Calculations on ordered Si$_{0.25}$Ge$_{0.75}$S$_2$ (C2) with DFT-PBEsol yield a volume of 22.6 Å^3/atom.
Calculations on L11 CuNi (11$\bar{2}$0) (R$\bar{3}$m) (7.4 Å thick film) with DFT-PBE yield a density of states N(E) averaged over approximately E$_F$ ± 0.2 eV of 1.210 states/eV per atom.
Calculations on Ge substituting for Ga in GaZr$_2$ (I4/mcm) (Ge doping level: 25%) with DFT-r2SCAN yield a density of states N(E) averaged over approximately E$_F$ ± 0.4 eV of 0.813 states/eV per atom.
Calculations on WHf$_3$Si$_8$ (Amm2) with PW91 yield a density of states N(E) averaged over approximately E$_F$ ± 0.4 eV of 0.402 states/eV per atom.
With DFT-PBE, we obtain for Ru$_5$Co$_4$Rh$_3$ (C2) a magnetization M of 0.39 μ_B/atom.
Calculations on ilmenite cadmium titanate (10$\bar{1}$1) (8.7 Å thick film) with DFT-r2SCAN (remark: doubtful: it includes the strain energy of another functional's geometry) yield a surface energy of 1.21 J m-2.
Calculations on K$_2$PdF$_4$ (potassium tetrafluoropalladate(II)) (I4/mmm) with DFT-PBEsol yield a theoretical band gap of 0.00 eV.
With DFT-PBE, we obtain for AlIn2Ga2P5 (I-4m2) a formation energy from the elements of -0.37 eV atom⁻¹.
Calculations on PbMg (100) (C2/m) (5.5 Å thick film) with vdW-DF2 yield a work function φ of 3.74 eV.
Calculations on ordered Hg$_{0.8}$Zn$_{0.2}$Te (Imm2) with DFT (LDA) (remark: doubtful) yield a formation energy from the elements of -0.21 eV atom⁻¹.
With DFT-PBE, we obtain for the (001) face of zincospiroffite (Zn$_2$Te$_3$O$_8$) (17.3 Å thick film) (remark: doubtful: it includes the strain energy of another functional's geometry) a surface energy of 0.32 J m-2.
Calculations on the (11-20) surface of WAlN2 (P3m1) (7.4 Å film) with PET-OMat-S (machine-learned potential) yield a surface energy of 1.55 J m-2.